Q: What does r²SCAN+rVV10 give for AuI (gold(I) iodide) in P4₂/ncm, No. 138?
A: The Au 5d orbital occupancy per atom is 9.7, the band center ε_5d − E_VBM of occupied Au states is -3.54 eV, the I 5p orbital occupancy per atom is 5.2 and the band center ε_5p − E_VBM of occupied I states is -3.01 eV.

Task: estimate the DFT (r2SCAN) result for LaCN₂F in Cmcm, No. 63.
Answer: La 5d orbital occupancy per atom 1.1, band center ε_5d − E_VBM of occupied La states -4.03 eV, La 4f orbital occupancy per atom 0.2, band center ε_4f − E_VBM of occupied La states -2.86 eV, C 2p orbital occupancy per atom 1.9 and band center ε_2p − E_VBM of occupied C states -5.06 eV

Q: What does DFT (r2SCAN) give for FeSn (iron monostannide) in Pmma, No. 51?
A: The Fe 3d orbital occupancy per atom is 6.8, the centre of gravity of the occupied Fe 3d states with respect to the Fermi energy is -2.68 eV, the Sn 5s orbital occupancy per atom is 1.6, the centre of gravity of the occupied Sn 5s states with respect to the Fermi energy is -7.15 eV, the Sn 5p orbital occupancy per atom is 2.7 and the centre of gravity of the occupied Sn 5p states with respect to the Fermi energy is -3.34 eV.

Q: What does DFT (r2SCAN) give for Cr₂Cs₃O₈H in C2/m, No. 12?
A: The H 1s orbital occupancy per atom is 0.3 and the band center ε_1s − E_VBM of occupied H states is -5.70 eV.

Task: estimate the DFT (r2SCAN) result for AlGa₂Ni₃ in P4/mmm, No. 123.
Answer: Ni 3d orbital occupancy per atom 8.9, centre of gravity of the occupied Ni 3d states with respect to the Fermi energy -2.27 eV, Ga 4s orbital occupancy per atom 1.1, centre of gravity of the occupied Ga 4s states with respect to the Fermi energy -7.90 eV, Ga 4p orbital occupancy per atom 2.4 and centre of gravity of the occupied Ga 4p states with respect to the Fermi energy -4.78 eV

Task: estimate the DFT (r2SCAN) result for Sc2Cu3Au in P4mm.
Answer: Sc 3d orbital occupancy per atom 2.0, centre of gravity of the occupied Sc 3d states with respect to the Fermi energy -2.22 eV, Cu 3d orbital occupancy per atom 9.7, centre of gravity of the occupied Cu 3d states with respect to the Fermi energy -3.15 eV, Au 5d orbital occupancy per atom 9.6 and centre of gravity of the occupied Au 5d states with respect to the Fermi energy -5.24 eV

Q: What does DFT (r2SCAN) give for ZrTlKF₆ in P-31c, No. 163?
A: The Zr 4d orbital occupancy per atom is 1.5, the band center ε_4d − E_VBM of occupied Zr states is -3.48 eV, the F 2p orbital occupancy per atom is 5.6 and the band center ε_2p − E_VBM of occupied F states is -2.48 eV.

Q: What does DFT (r2SCAN) give for In₂Rh₄Ba₃ in C2/m, No. 12?
A: The Ba 5p orbital occupancy per atom is 5.9, the centre of gravity of the occupied Ba 5p states with respect to the Fermi energy is -13.65 eV, the Rh 4d orbital occupancy per atom is 8.6, the centre of gravity of the occupied Rh 4d states with respect to the Fermi energy is -1.86 eV, the In 5s orbital occupancy per atom is 1.4 and the centre of gravity of the occupied In 5s states with respect to the Fermi energy is -5.90 eV.

Q: What does r²SCAN+rVV10 give for NiLa₅Te₂ in Pbam, No. 55?
A: The La 5d orbital occupancy per atom is 2.3, the centre of gravity of the occupied La 5d states with respect to the Fermi energy is -1.76 eV, the La 4f orbital occupancy per atom is 0.2, the centre of gravity of the occupied La 4f states with respect to the Fermi energy is -1.53 eV, the Ni 3d orbital occupancy per atom is 8.7 and the centre of gravity of the occupied Ni 3d states with respect to the Fermi energy is -2.32 eV.

Q: What does r²SCAN+rVV10 give for GaCl₂F in Pnna, No. 52?
A: The Ga 4s orbital occupancy per atom is 0.7, the band center ε_4s − E_VBM of occupied Ga states is -7.14 eV, the Ga 4p orbital occupancy per atom is 0.8, the band center ε_4p − E_VBM of occupied Ga states is -2.90 eV, the Cl 3p orbital occupancy per atom is 5.3 and the band center ε_3p − E_VBM of occupied Cl states is -1.15 eV.

Task: estimate the DFT (r2SCAN) result for NdS₃O₁₁H in P2₁/c, No. 14.
Answer: Nd 5d orbital occupancy per atom 1.1, band center ε_5d − E_VBM of occupied Nd states -4.59 eV, H 1s orbital occupancy per atom 0.4, band center ε_1s − E_VBM of occupied H states -8.48 eV, S 3p orbital occupancy per atom 1.3 and band center ε_3p − E_VBM of occupied S states -6.26 eV

Task: estimate the DFT (r2SCAN) result for PbBiO(PO4) in P-1.
Answer: Pb 6s orbital occupancy per atom 1.9, band center ε_6s − E_VBM of occupied Pb states -4.85 eV, Pb 6p orbital occupancy per atom 0.8, band center ε_6p − E_VBM of occupied Pb states -3.19 eV, Bi 6s orbital occupancy per atom 1.7 and band center ε_6s − E_VBM of occupied Bi states -8.00 eV

Q: What does DFT (r2SCAN) give for In₃ScY₂ in P4/mmm, No. 123?
A: The In 5p orbital occupancy per atom is 2.3 and the centre of gravity of the occupied In 5p states with respect to the Fermi energy is -2.46 eV.

Task: estimate the DFT (r2SCAN) result for AuPd₃Mn in C2/c, No. 15.
Answer: Mn 3d orbital occupancy per atom 5.4, centre of gravity of the occupied Mn 3d states with respect to the Fermi energy -3.18 eV, Pd 4d orbital occupancy per atom 9.4, centre of gravity of the occupied Pd 4d states with respect to the Fermi energy -2.49 eV, Au 5d orbital occupancy per atom 9.7 and centre of gravity of the occupied Au 5d states with respect to the Fermi energy -4.50 eV

Task: estimate the DFT (r2SCAN) result for ZrSiSe (zirconium silicon selenide) in P4/nmm, No. 129.
Answer: Zr 4d orbital occupancy per atom 3.0, centre of gravity of the occupied Zr 4d states with respect to the Fermi energy -3.27 eV, Si 3p orbital occupancy per atom 2.8, Se 4p orbital occupancy per atom 4.5 and centre of gravity of the occupied Se 4p states with respect to the Fermi energy -3.95 eV

Q: What does DFT (r2SCAN) give for Al₃GaN₄ in P-43m, No. 215?
A: The Ga 4s orbital occupancy per atom is 0.7, the band center ε_4s − E_VBM of occupied Ga states is -6.74 eV, the Ga 4p orbital occupancy per atom is 1.0, the band center ε_4p − E_VBM of occupied Ga states is -2.70 eV, the Al 3p orbital occupancy per atom is 0.8 and the band center ε_3p − E_VBM of occupied Al states is -2.84 eV.